First-principles data

r2SCAN meta-GGA predicts that Ba2HfSnO6 (I4/mmm) has a net magnetic moment μ of 0.00 μB/atom.